Within ωB97X-D3(BJ), the gas-phase reaction HfCpCl3 + Si(NH2)4 → Hf(NH2)CpCl2 + SiCl(NH2)3 (second reactant: a molecular model of an amino group; surface modeled: silicon nitride) (remark: the pair has a much lower bound form, so the molecule may stay on the site instead) is found to have a ΔS of reaction at 1 bar and 298 K of 15.9 J/(mol K) and a ZPE correction to ΔH_rxn of -4.1 kJ mol⁻¹.
Within ωB97X-D3(BJ), the gas-phase abstraction WH2Cp2 + NH2 → WHCp2 + NH3 is found to have a ΔS of reaction at 1 bar and 298 K of 8.1 J/(mol K) and a ZPE correction to ΔH_rxn of 14.0 kJ mol⁻¹.
Within ωB97X-D3(BJ), the ligand-exchange pathway from IrF6 + SiH2Cl2 to IrHF5 + SiHCl2F in the gas phase is found to have a ΔS of reaction at 1 bar and 298 K of 36.8 J/(mol K) and a ZPE correction to ΔH_rxn of -1.2 kJ mol⁻¹.
the gas-phase oxidative addition RhCl(CO)2 + SiH2Cl2 → Rh(SiH2Cl)Cl2(CO)2 was studied in ωB97X-D3(BJ), where its ΔS of reaction at 1 bar and 298 K equals -172.6 J/(mol K) and its ZPE correction to ΔH_rxn equals 4.4 kJ mol⁻¹.
Within ωB97X-D3(BJ), the gas-phase reaction CH3CH2OH + Si(O)(OSiH3)3 → CH2CH2OH + Si(OH)(OSiH3)3 (second reactant: a molecular model of a non-bridging oxygen, which is an Si-O radical; surface modeled: silica) is found to have a ΔS of reaction at 1 bar and 298 K of 4.0 J/(mol K) and a ZPE correction to ΔH_rxn of -8.0 kJ mol⁻¹.
Within ωB97X-D3(BJ), the gas-phase ligand exchange RhCl(CO)2 + SiH2Cl2 → RhH(CO)2 + SiHCl3 is found to have a ΔS of reaction at 1 bar and 298 K of 3.5 J/(mol K) and a ZPE correction to ΔH_rxn of -3.9 kJ mol⁻¹.
the ligand-exchange pathway from MoOCl3 + AlI3 to MoOCl2I + AlClI2 in the gas phase was studied in ωB97X-D3(BJ), where its ΔS of reaction at 1 bar and 298 K equals 7.2 J/(mol K) and its ZPE correction to ΔH_rxn equals 0.4 kJ mol⁻¹.
Within ωB97X-D3(BJ), the protolytic ligand substitution of Al(CH3)3(g) with CH3CH(CH3)OH(g) that produces Al(CH3CH(CH3)O)(CH3)2(g) and releases CH4(g) is found to have a ΔS of reaction at 1 bar and 298 K of -24.2 J/(mol K) and a ZPE correction to ΔH_rxn of 1.0 kJ mol⁻¹.
Within ωB97X-D3(BJ), the reaction of WOF4 with CH3OH to form WO(CH3O)F3 and HF in the gas phase is found to have a ΔS of reaction at 1 bar and 298 K of 0.2 J/(mol K) and a ZPE correction to ΔH_rxn of -6.0 kJ mol⁻¹.
the gas-phase silylation TaCl5 + Si2H6 → Ta(SiH3)Cl4 + SiH3Cl was studied in ωB97X-D3(BJ), where its ΔS of reaction at 1 bar and 298 K equals 14.2 J/(mol K) and its ZPE correction to ΔH_rxn equals 2.4 kJ mol⁻¹.
Within ωB97X-D3(BJ), the gas-phase reaction Ru(chd)(CO)2 + Si(OOH)(OSiH3)3 → RuH(OOSi(OSiH3)3)(chd)(CO)2 (second reactant: a molecular model of a hydroperoxide; surface modeled: silica; chd: 1,3-cyclohexadiene) (remark: a species has a lower, rearranged form) is found to have a ΔS of reaction at 1 bar and 298 K of -222.5 J/(mol K) and a ZPE correction to ΔH_rxn of 0.0 kJ mol⁻¹.
the gas-phase ligand exchange Rh(hfac)(CO)2 + Al(CH3)3 → Rh(CH3)(CO)2 + Al(hfac)(CH3)2 (hfac: hexafluoroacetylacetonate) was studied in ωB97X-D3(BJ), where its ΔS of reaction at 1 bar and 298 K equals 14.5 J/(mol K) and its ZPE correction to ΔH_rxn equals 0.7 kJ mol⁻¹.
TiI4 + SiCl3 → TiI3 + SiCl3I (abstraction, gas phase) was studied in ωB97X-D3(BJ), where its ΔS of reaction at 1 bar and 298 K equals 14.5 J/(mol K) and its ZPE correction to ΔH_rxn equals 1.1 kJ mol⁻¹.
the gas-phase oxidative-addition pathway from CuI + NH3 to CuH(NH2)I was studied in ωB97X-D3(BJ) (remark: a species has a lower, rearranged form; a species is a high-lying triplet, not what would really form), where its ΔS of reaction at 1 bar and 298 K equals -106.5 J/(mol K) and its ZPE correction to ΔH_rxn equals -11.0 kJ mol⁻¹.
Within ωB97X-D3(BJ), the reaction of TaCl5 with H2O2 to form Ta(OOH)Cl4 and HCl in the gas phase is found to have a ΔS of reaction at 1 bar and 298 K of -11.4 J/(mol K) and a ZPE correction to ΔH_rxn of -8.0 kJ mol⁻¹.
the gas-phase silylation Si(CH3)4 + SiH4 → CH3Si(CH3)2SiH3 + CH4 was studied in ωB97X-D3(BJ), where its ΔS of reaction at 1 bar and 298 K equals 18.1 J/(mol K) and its ZPE correction to ΔH_rxn equals 4.5 kJ mol⁻¹.